First-principles data

Within HSE06@PBE, a (1 0 0) slab of KMgAs (P4/nmm, no. 129) (d_slab = 4.6 Å) is found to have an EA of 1.5 eV. A (0 0 1) slab of KCl (d_slab = 9.3 Å) was studied in LDA, where its γ_surf equals 0.2 J/m2. In experiments on it, the surface energy is 0.11 J/m² ((001) face, extrapolated to 0 K, cleavage or contact angle). A (11-20) slab of ordered Ga0.5Al0.5N (P3m1, no. 156) (d_slab = 7.9 Å) was studied in PBEsol, where its EA equals 3.6 eV. A (10-10) slab of AgLiCl2 (R-3m, no. 166) (d_slab = 7.5 Å) was studied in r²SCAN, where its EA equals 3.8 eV. Aluminum at the indium position (Al_In) in Fe2Co4InSb (R-3m, no. 166) (1 of 4 replaced) was studied in PBE, where its net μ_spin per cell equals 45.12 μB and its largest single-site spin moment (m_max) equals 2.950 μB. Within r²SCAN, bromine at the sulfur position (Br_S) in WMoSTe3 (P3m1, no. 156) (1 in every 4, with +2.4% equibiaxial strain parallel to (0001) in the ordered crystal's frame) (remark: doubtful) is found to have a net μ_spin per cell of 1 μB. MgZnSn2O6 (R3, no. 146) was studied in HSE06@PBE, where its calculated largest eigenvalue gap in the neighborhood of the Fermi level equals 3.780 eV and its calculated energy gap between occupied and unoccupied states equals 3.780 eV. A (11-20) slab of InGaZnO4 (R3m, no. 160) (d_slab = 8.4 Å) was studied in SevenNet-0+D3(BJ) (machine-learned potential), where its γ_surf equals 1.2 J/m2. Within PBE, a (11-20) slab of WC-type NbN (P-6m2, no. 187) (d_slab = 7.3 Å) is found to have an electronic DOS in a window of about ±0.2 eV centered on the Fermi energy of 0.547 states/eV per atom. Ni5Pd3Ag2Cu2In4 (Cm, no. 8) was studied in SevenNet-0 (machine-learned potential), where its average volume per atom equals 15 Å³ per atom. Cadmium at the gallium position (Cd_Ga) in Ag2GaAlSe4 (I-4, no. 82) (1 of 4 replaced) was studied in SevenNet-0 (machine-learned potential), where its substitution energy E_sub equals 0.5 eV. Sn2AsBr (Pmn21) was studied in HSE06@PBE, where its calculated band gap equals 0.6 eV. Within PBE, nitrogen at the oxygen position (N_O) (4-fold site) in ordered In0.5Al1.5O3 (R3, no. 146) (x_N = 8.33%) is found to have a calculated largest eigenvalue gap in the neighborhood of the Fermi level of 1.954 eV and a calculated energy gap between occupied and unoccupied states of 0.467 eV. Within PBEsol, a neutral molybdenum-on-tungsten antisite (Mo_W) in W2Mo (P-3m1, no. 164) (Mo-rich environment, 27 atoms per supercell) is found to have an E_form of 0.0 eV. The (11-20) surface of GaBN2 (P3m1) (8.6 Å film) was studied in r²SCAN, where its EA equals 2.9 eV. ordered Cd0.8Hg0.2Te (I-4, no. 82) was studied in PBEsol, where its E_f equals -0.3 eV per atom. Within PBE, the (100) surface of LaSbO4 (Pbcn) (8.1 Å film) is found to have an ionization energy of 6.7 eV. Within PBEsol, a (1 1 0) slab of WNi (P4/mmm, no. 123) (d_slab = 9.4 Å) is found to have a vacuum work function of 4.5 eV. orthorhombic Ta3N5 was studied in HSE06@PBE, where its calculated smallest direct gap equals 2.637 eV. Al2AsSb (R3m) (under +1.5% of biaxial strain in the (0001) plane ({111} on the underlying cubic axes)) was studied in RPBE, where its calculated largest eigenvalue gap in the neighborhood of the Fermi level equals 0.542 eV and its calculated energy gap between occupied and unoccupied states equals 0.542 eV. Rh substituting for Pd in PdSe2 (Pa-3) (1 in 8) was studied in vdW-DF-cx, where its electronic DOS in a window of about ±0.4 eV centered on the Fermi energy equals 0.564 states/eV per atom. Within PET-OMat-S (machine-learned potential), La3Sc (P63/mmc) is found to have a bulk modulus K of 27 GPa. Within WC, a (1 1 0) slab of TiCrN2 (P4/mmm, no. 123) (d_slab = 8.4 Å) is found to have a magnetic moment of 0.7 Bohr magnetons per atom. Carbon at the phosphorus position (C_P) (site 1 of 2) in a sheet of Ge4P2BrCl (x_C = 12.5%) was studied in r²SCAN (remark: doubtful), where its vacuum work function equals 5.3 eV. A (11-20) slab of Ge2SiC (P3m1, no. 156) (d_slab = 8.8 Å) was studied in r²SCAN+rVV10, where its ionization energy equals 4.7 eV. Within PBEsol, a (0001) slab of hcp Cu (P63/mmc, no. 194) (d_slab = 12.3 Å) is found to have an electronic DOS in a window of about ±0.2 eV centered on the Fermi energy of 0.343 states/eV per atom. Within LDA, a (0001) slab of corundum-type Ga2O3 (d_slab = 9.0 Å) is found to have an EA of 4.4 eV. As measured, Ga2O3 (β) has an electron affinity of 4 eV (bulk). A (11-20) slab of Cd2AsCl (P3m1, no. 156) (d_slab = 4.5 Å) was studied in HSE06, where its EA equals 3.4 eV. Within PBEsol, a neutral vacant cobalt site (Va_Co) in Nb4Co4Sn3Pb (P-43m, no. 215) (24-atom host supercell, chemical potentials taken from the elemental phases) is found to have an E_form of 2.9 eV. A neutral Na vacancy in NaLiNb2O6 (R3) (40-atom cell, from the pure elements) was studied in SevenNet-l3i5+D3(BJ) (machine-learned potential), where its E_form equals 4.6 eV. Within PBE, a (0 0 1) slab of MoGeSi (Cmcm, no. 63) (d_slab = 7.0 Å) is found to have a mean nearest-neighbour distance of 2.566 angstrom, a height difference between the highest and lowest nuclei in the film of 5.066 angstrom and a minimum atomic pair distance r_min of 2.518 angstrom. Within LDA, the (11-20) surface of AgCu (P3m1) (4.1 Å film) is found to have an electronic DOS in a window of about ±0.2 eV centered on the Fermi energy of 0.282 states/eV per atom.